HSE06 predicts that a Fe interstitial defect in gallium monoarsenide (GaAs) (charge +1, spin 3/2, about C3v symmetry, nucleus: As with 4 Ga at 2.39 to 2.46 Å, 5.01 Å from the atom with the most spin) (remark: the isotropic part lacks core polarization; in a test radical the isotropic part was over 25% off the all-electron value) has a principal ⁷⁵As hyperfine value (smallest in size) of 4.66 MHz, a principal ⁷⁵As hyperfine value (middle in size) of 4.66 MHz and a principal ⁷⁵As hyperfine value (largest in size) of 6.81 MHz.